an isolated bismuth adatom on the clean (0001) face of alpha-phase Al2O3 (unreacted with the surface) was studied in rev-vdW-DF2 (remark: the same calculation in r2SCAN+rVV10 missed its lab check), where its −E_ads, relative to the free atom (positive for stable adsorption) equals 1.10 eV.
an isolated Co adatom on single-layer WSe2 (unreacted with the surface) was studied in HSE06+D3(BJ)//r²SCAN+rVV10 (remark: the same calculation in r2SCAN+rVV10 missed its lab check), where its −E_ads, relative to the free atom (positive for stable adsorption) equals 0.87 eV.